Calculated properties

Formula	Space group	Functional	Volume [Å³ per atom]
rutile PtO2	No. 136	PBE	11.4
rhombohedral ordered Na0.5Li0.5NbO3	No. 146	PBE	12.4